When TmPtIn (space group P-62m) is calculated with r2SCAN meta-GGA, the E_form is -1.14 eV per atom.

When interstitial O in La2YGaO6 (space group Cmc21) is calculated with r2SCAN meta-GGA, the O–host binding energy for a single guest atom is -0.78 eV, the relaxation volume of one O interstitial is 7.7 Å3 and the change in total magnetic moment of the cell on adding one O atom is 0.00 Bohr magnetons.

We ran HSE06 hybrid DFT on Cs2Nb2B2O9 (space group Cm) and found that its theoretical lowest direct bandgap is 5.13 eV.

When L12 LaPd3 is calculated with DFT (PBE), the E_form is -0.80 eV per atom.